crystal; symmetry; system; theory; remark; formation energy in the 0 charge state with the Fermi level at the valence band maximum [eV]; formation energy in the -1 charge state with the Fermi level at the valence band maximum [eV]
Cu2SrO2; I41/amd; N atom occupying an O lattice site (N_{O}), under the most favorable growth conditions for the defect; r²SCAN with HSE06 band edges; further charges may be stable; 3.27; 4.67